Calculated properties

Q: What does r²SCAN give for trigonal MgInAlSiS6 in No. 144?
A: The ρ is 2.81 g/cm^3 and the cohesion energy is 4.06 eV/atom.

Task: estimate the r2SCAN+U+rVV10 result for Mn2HfSi2O9 in Cm.
Answer: net spin moment 0.00 μB/atom

Task: estimate the r²SCAN result for orthorhombic HfCrSn2 in No. 55 (no spin).
Answer: ΔHf 0.01 eV/atom

Q: What does r2SCAN+rVV10 give for sudburyite (PdSb) in No. 194?
A: The ΔHf is -0.43 eV/atom.

Q: What does r2SCAN+rVV10 give for SnNb2O7 in Cmmm?
A: The net spin moment is 0.00 μB/atom.

Task: estimate the r²SCAN result for YW4B in P21/m.
Answer: volume per atom 16.6 Å^3/atom

Task: estimate the r2SCAN+U result for orthorhombic PrCuO3 in No. 62 (no spin).
Answer: ΔHf -2.18 eV/atom

Q: What does G0W0@HSE06 give for trigonal VSb2O6 in No. 162 (start: HSE06)?
A: The Eg (G0W0/HSE06) is 2.05 eV, the G0W0/HSE06 lowest spin-allowed direct bandgap is 2.06 eV, the spin splitting of the conduction band edge (HSE06+G0W0) is 0.00 eV and the splitting between majority- and minority-spin valence band edges in HSE06-based G0W0 is 0.00 eV.